## ordered W0.5Mo0.5O3 [Pc, monoclinic]
r²SCAN+rVV10 results
D_calc: 6.17 g/cc
signed distance to the hull of all other phases (positive above): 3 meV per atom
cohesive energy per atom: 6.15 eV per atom

## Sc3NiC4 [Immm, orthorhombic]
r²SCAN+rVV10 results
D_calc: 4.55 g/cc
signed distance to the hull of all other phases (positive above): -17 meV per atom
cohesive energy per atom: 6.62 eV per atom
N(EF): 0.21 per eV per atom

## FeRuP4 [P21/c, monoclinic]
r²SCAN results
static k value: 30

## Na2SiS3 [Cmc21, orthorhombic]
r²SCAN, of the electrons alone, at long wavelengths results
real part of the refractive index: 1.876
Δn: 0.077